DFT results

1. monoclinic zirconium(IV) oxide, complex formed by Sr substituting for Zr and an O vacancy, charge 0, on the O site with 3 Zr at 2.05 to 2.16 Å, atom: Zr with 6 O at 2.04 to 2.16 Å, 2.3 Å from the defect: r²SCAN net Bader charge on Zr in the ground state 2.61 e, shift in the QTAIM atomic charge of Zr from its value in the defect-free crystal -0.05 e